At the r²SCAN+rVV10 level, interstitial H near the interface of amorphous Al2O3 on SnO(001) (4.9 Å into the amorphous Al2O3 from interface 2, bonded to 1 O at charge +1, bonded to 2 Al at charge -1) (remark: one site in one model; shallow levels aren't counted) shows an equilibrium defect charge state across the full band gap of SnO of 1 e.